DFT results

2L HfS<sub>2</sub> (antiparallel, AbC CbA), -4% in-plane biaxial strain, sites labeled bottom to top, uppercase for anions and lowercase for cations by DFT-LDA (remark: not checked against measurements) → total energy minus that of the AbC AcB-stacked structure 50.95 meV per unit cell, interlayer distance between facing atomic planes 3.316 Å